Calculated properties

Formula; Space group; Case; Method; Remark; Quadrupole coupling constant eQV_zz/h for titanium-47 [MHz]; Quadrupole asymmetry parameter
rutile TiO2; P42/mnm; Ta substitutional on Ti, charge 0, spin 1/2, about C2v symmetry, nucleus: Ti with 6 O at 1.93 to 2.00 Å, 3.56 Å from the atom with the most spin, mean of 2 alike; HSE06 hybrid DFT; "not checked against measurements; the defect's images may have set the spin's place"; -14.5; 0.31